{"formula": "As2 S2 Se1", "sg": "P2_1/c, #14", "case": "missing S atom (v(S)), site 4e at 0.37 0.63 0.38, in the growth that favours it most", "xc": "r2SCAN+rVV10 with HSE06 band edges", "remark": "further charges may be stable", "energy of defect formation with the Fermi level at the gap centre [eV]": 0.90}
{"formula": "As1 P1 Rb2 Zn2", "sg": "P-6m2, #187", "case": "C at the As position (C(As)), in the growth that favours it most", "xc": "r2SCAN+rVV10 with HSE06 band edges", "energy of defect formation with the Fermi level at the gap centre [eV]": 2.60}
{"formula": "Ga1 P1 Si1 Sr2", "sg": "P2_1/m, #11", "case": "Cr at the Ga position (Cr(Ga)), in the growth that favours it most", "xc": "r2SCAN+rVV10 with HSE06 band edges", "energy of formation for net charge +2 with the electron chemical potential at the VBM [eV]": 1.95, "energy of formation for net charge +1 with the electron chemical potential at the VBM [eV]": 1.50, "energy of formation for net charge 0 with the electron chemical potential at the VBM [eV]": 1.28, "energy of formation for net charge -1 with the electron chemical potential at the VBM [eV]": 1.69}
{"formula": "La3Ga", "sg": "Pm-3m", "case": "(100) surface, ending in 2 La over LaGa", "xc": "r²SCAN", "WF [eV]": 2.92}
{"formula": "TiC0.733N0.267", "sg": "Fm-3m, #225", "case": "random solid solution", "xc": "r²SCAN", "E_f [eV per atom]": -1.27}
{"formula": "(001)-oriented Al1 Pd1 Pt2 surface", "sg": "Fmmm, #69", "case": "top layer a half layer of PtPd, then PtAl", "xc": "r²SCAN", "surface energy σ [J m⁻²]": 2.15}
{"formula": "Se3 Zr1", "sg": "P2_1/m, #11", "case": "P at the Se position (P(Se)), site 2e at 0.04 0.25 0.83", "xc": "HSE06", "acceptor ionization energy (0/-1) [eV]": 0.47, "acceptor level (0/-1) below E_c [eV]": 0.57}
{"formula": "4M-YSeF", "case": "N at the Se position (N(Se)), site 2e at 0.59 0.25 0.77", "xc": "DD-RSH-CAM", "donor level (+1/0) above E_v [eV]": 1.08, "donor ionization energy (+1/0) [eV]": 2.63, "acceptor ionization energy (0/-1) [eV]": 1.10, "acceptor level (0/-1) below E_c [eV]": 2.61}
{"formula": "(0001)-oriented TiMn2 Laves phase surface", "case": "top layer a half layer of Mn, then Ti", "xc": "r²SCAN", "surface energy σ [J m⁻²]": 2.55}
{"formula": "(10-14)-oriented NASICON-type SrMo2(PO4)3 surface", "case": "top layer O, then O and Mo", "xc": "r²SCAN", "displacement of surface oxygen atoms away from the middle of the slab [Å]": -0.31}
{"formula": "Yb3Pd2Ga9", "sg": "Immm", "case": "(011) surface, ending in YbGa over Pd and, on the other side, ending in Ga over Ga and Yb", "xc": "r²SCAN", "average surface formation energy [J m⁻²]": 1.12, "average tensile surface stress (τ_11 + τ_22)/2 [N/m]": 0.5}
{"formula": "β-Ga2O3", "case": "diffusion of interstitial N, q = +3", "xc": "RPA+ on r2SCAN's orbitals", "remark": "this method missed its lab check", "migration energy barrier in the [0 1 0] direction [eV]": 0.64}